Q: What does r²SCAN give for neutral antisite Ti on the Hf sublattice in ordered Hf0.2Ti0.8N (R-3m, rhombohedral) (supercell size: 40 atoms, reference: pure elements) (remark: doubtful)?
A: The energy of formation is -0.33 eV.

Q: What does DFT-LDA give for a sheet of NbWTe4 (Pmn21) (1 layer)?
A: The E_f is -0.15 eV/atom.

Task: estimate the DFT-LDA result for a neutral H interstitial in Ge1 Hf1 O4 (Cmmm, orthorhombic) (24-atom simulation cell).
Answer: max. displacement of host atoms 0.249 angstrom

Q: What does GGA-PBEsol give for a 2D sheet of ordered PbSe0.75S0.25?
A: The mean distance to the closest neighbouring atom is 2.765 angstrom, the separation of the outermost nuclei along the surface normal is 2.857 angstrom, the unit-cell edge length a is 6.071 angstrom, the average distance d_avg from Se to the 5 nearest atoms is 2.988 angstrom and the average distance d_avg from S to the 5 nearest atoms is 2.962 angstrom.